Computed values

| formula | symmetry | case | theory | calculated band gap [eV] | experiment |
|---|---|---|---|---|---|
| Ba$_{4}$Zr$_{3}$O$_{10}$ | I4/mmm, No. 139 | - | r²SCAN | 3.72 | - |
| Bi1.792Sb0.208S3 | Pnma | random alloy | HSE | 1.93 | - |
| VSbO$_{5}$ | C2/c, No. 15 | statistically disordered mixed crystal | HSE | 2.79 | - |
| Ba$_{0.1}$Ca$_{0.9}$WO$_{4}$ | I4$_{1}$/a, No. 88 | statistically disordered mixed crystal | HSE | 5.75 | - |
| GaPAs (As fraction 0.745) | F$\bar{4}$3m, No. 216 | statistically disordered mixed crystal | HSE | 1.69 | - |
| L-SbOF | - | - | r²SCAN+rVV10 | 3.53 | - |
| Ta2V0.75Co0.25O6 | P42/mnm | random alloy | HSE | 1.59 | - |
| LaTi$_{0.625}$Ga$_{0.375}$O$_{3}$ | Pnma, No. 62 | statistically disordered mixed crystal | HSE | 2.08 | - |
| Cu$_{2}$HgGe$_{0.733}$Sn$_{0.267}$S$_{4}$ | I$\bar{4}$2m, No. 121 | statistically disordered mixed crystal | HSE | 0.97 | - |
| Hf3Te2 | I4/mmm | - | r²SCAN+rVV10 | 0.00 | - |
| Hf0.886Zr0.114S2 | P-3m1 | random alloy | HSE | 1.82 | - |
| GdTi$_{0.5}$Ga$_{0.5}$O$_{3}$ | Pnma, No. 62 | statistically disordered mixed crystal | HSE | 2.33 | - |
| Gd$_{2}$Ti$_{1.75}$Sn$_{0.25}$O$_{7}$ | Fd$\bar{3}$m, No. 227 | statistically disordered mixed crystal | HSE | 4.59 | - |
| Sc3NiC4 | Immm | - | r²SCAN | 0.00 | band gap 0 eV (a metal, no gap) |
| AlN0.933As0.067 | P63mc | random alloy | HSE | 3.04 | - |
| GeTeSe (Se fraction 0.133) | R3m, No. 160 | statistically disordered mixed crystal | HSE | 0.75 | - |
| Sc$_{0.65}$In$_{0.35}$NbO$_{4}$ | P2/c, No. 13 | statistically disordered mixed crystal | HSE | 5.04 | - |
| MgSiPAs | I-42d | random alloy | HSE | 1.85 | - |
| ZnSiAsP | I-42d | random alloy | HSE | 1.78 | - |
| Al$_{4}$V$_{2}$O$_{9}$ | P$\bar{3}$c1, No. 165 | - | r²SCAN+U | 1.12 | - |
| Cu$_{2}$HgGe$_{0.467}$Sn$_{0.533}$S$_{4}$ | I$\bar{4}$2m, No. 121 | statistically disordered mixed crystal | HSE | 0.87 | - |
| Cu$_{2}$ZnSi$_{0.625}$Ge$_{0.375}$S$_{4}$ | Pmn2$_{1}$, No. 31 | statistically disordered mixed crystal | HSE | 2.19 | - |
| Ag$_{2}$TeBr$_{6}$ | R$\bar{3}$, No. 148 | - | r²SCAN+rVV10 | 2.15 | - |
| Y$_{2}$Mo$_{1.25}$Ti$_{0.75}$O$_{7}$ | I4$_{1}$/a, No. 88 | statistically disordered mixed crystal | HSE | 1.32 | - |